Calculated properties

Task: estimate the PBEsol result for diffusion of Ta along the fcc Cu Σ5 (310)[001] symmetric tilt GB (remark: the same calculation in r2SCAN missed its lab check).
Answer: diffusion barrier of the Ta_CuV_Cu pair along [001] 1.34 eV, diffusion barrier of the Ta_CuV_Cu pair along [1-30] 1.60 eV, Ta interstitial(cy) migration barrier along [001] 1.52 eV and Ta interstitial(cy) migration barrier along [1-30] 1.85 eV